Simulation summary

Formula; Symmetry; System; Theory; Remark; Result
wurtzite GaN doped with 16.7% Lu on the cation sites; -; (0001) thin film under +1% biaxial strain, one quasirandom Ga40Lu8N48 supercell; r2SCAN; the same calculation in r2SCAN+rVV10 missed its lab check; "electronic dielectric constant in the basal plane 5.69; ε_zz^∞ (z ∥ c) 5.79"
electron-attachment-induced fragmentation of vapor-phase GeCl2(C2H4) into GeCl(C2H4)⁻ and neutral Cl; -; -; PBE0-D3(BJ)//ωB97X-D3(BJ); not checked against measurements; 0 K thermochemical limit for the reaction 1.68 eV
uncovered (0001) face of ruthenium; -; N atom (bonded to H and 2 C, and to Ru of the surface) of intact adsorbed imidazole, θ = 0.99 nm⁻²; r²SCAN+rVV10; -; "N–H bond length 1.01 Å; minimum N–C bond length 1.44 Å; d_max(N–C) 1.46 Å; d(N–Ru_surf) 2.15 Å; vertical distance above the highest heavy atom of the adsorbate-free surface 2.1 Å"
α-quartz SiO2; P3221; F on O's site next to Hf on Si's site, charge -1, atom: F with 1 Hf at 1.97 Å and 1 O at 2.54 Å, part of the defect; HSE06 ΔSCF on r²SCAN geometries; such values missed their lab check, which had only other elements; F 1s core-level binding energy shift relative to substitutional F on the O site in charge state +1 -7.49 eV
Al2Y; Fd-3m; averaged over orientations, single crystal with fully diffuse surfaces; r²SCAN+SOC + a Boltzmann size-effect model; "not checked against measurements; its bulk resistivity comes from a calculation that missed its lab check"; "295 K resistivity of a square nanowire, 5 nm × 5 nm cross-section 65.1 μΩ-cm; 295 K resistivity of a square nanowire, 10 nm × 10 nm cross-section 46.4 μΩ-cm; 295 K resistivity of a square nanowire, 20 nm × 20 nm cross-section 36.9 μΩ-cm; 295 K resistivity of a square nanowire, 50 nm × 50 nm cross-section 31.4 μΩ-cm"
a free-standing (111) film of 2 cation layers cut from monoclinic (P21/c) Hf0.5Zr0.5O2; -; Hf and Zr in alternate planes, with 4 H2O taken up on each face per 49 Å² cell; LDA on r²SCAN+rVV10 geometries; the same calculation in r2SCAN+rVV10 missed its lab check; "surface energy (mean of both faces, relative to the crystal and free H2O at 0 K) -0.53 J/m2; E_ads per H2O on the clean slab (negative if exothermic) -1.591 eV"
gas-phase reaction HfCpCl3 + Si(OSiH3)3 → HfCpCl2 + SiCl(OSiH3)3; -; "second reactant: a molecular model of an E′ centre, which is a threefold Si with an unpaired electron; surface modeled: silica"; transition-state theory with Eckart tunneling on PBE0-D3(BJ)//ωB97X-D3(BJ); "not checked against measurements; overstated, as the saddle lies below the reactants; strong spin-orbit coupling is left out"; "log₁₀[k_∞(100 °C)/(cm³ molec⁻¹ s⁻¹)] -17.7; log₁₀[k_∞(200 °C)/(cm³ molec⁻¹ s⁻¹)] -17.6; log₁₀[k_∞(300 °C)/(cm³ molec⁻¹ s⁻¹)] -17.6; log₁₀[k_∞(400 °C)/(cm³ molec⁻¹ s⁻¹)] -17.5"
surface reaction TiF* → Ti* + F* on the N/Ti-terminated TiN(100) surface; -; -; r²SCAN+rVV10//rev-vdW-DF2; the same calculation in rev-vdW-DF2 missed its lab check; activation barrier relative to the adsorbed reactant 1.23 eV
gas-phase reaction Ir(hfac)(CO)2 → Ir(CF3)(CO)2 + CF3C(O)CHCO; -; hfac: hexafluoroacetylacetonate; rev-vdW-DF2//PBE0-D3(BJ); not checked against measurements; molar enthalpy of reaction at 298 K 263.8 kJ mol⁻¹
the reaction MoO2(CH3)F* → MoO2F* + CH3* on Mo(110); -; -; rev-vdW-DF2; -; "breaking Mo-C bond distance at the TS 3.04 Å; transition-state imaginary-mode wavenumber with immobile slab atoms, sign dropped 204 cm^-1; net Bader charge of the adsorbate at the transition state -2.16 e; ZPE difference between transition state and initial state -0.03 eV"
an extra Na atom in amorphous Ga2O3; -; charge +1, mean over cells; r²SCAN+rVV10 on r²SCAN geometries; "not checked against measurements; a learned potential made the glass"; migration energy barrier to a distance of 10 Å, referenced to the lowest site 2.60 eV
gaseous GaMe(CF3)⁻; -; singlet, anion of: methyl(trifluoromethyl)gallium; ωB97X-D3(BJ); -; E_ZPE 1.267 eV
isolated neutral Na–Mn atom pair; -; lowest electronic state found, relative to the separated-atom limit; scalar-relativistic CCSD(T); not checked against measurements; "interatomic potential at 0.45 Å 776.9 eV; interatomic potential at 0.5 Å 562.4 eV; interatomic potential at 0.6 Å 319.1 eV; interatomic potential at 0.7 Å 198.6 eV; interatomic potential at 0.8 Å 130.5 eV; interatomic potential at 0.9 Å 86.14 eV"
Al-doped 3C-SiC (F-43m) with 3.12% of the C sites substituted (1.5×10²¹ cm⁻³); -; periodic dopants in charge state q = 0, undoped lattice parameters from r2SCAN, w/o SOC; LAK on r²SCAN geometries; not checked against measurements; "magnetic moment per impurity atom 1 μ_B; local spin moment m_Al 0.15 μ_B; spin magnetic moment on the atoms coordinating Al 0.20 μ_B"
an isolated pair of neutral V and Kr atoms; -; lowest electronic state found, head-on collision, by centre-of-mass energy; scalar-relativistic MP2; not checked against measurements; apsis of the collision at 1000 eV 0.558 Å
gas-phase dissociation HfCp2Me → HfCp2 + CH3; -; -; r²SCAN-D4//ωB97X-D3(BJ); "not checked against measurements; a ground state's spin is unsure"; dissociation energy at 0 K 2.99 eV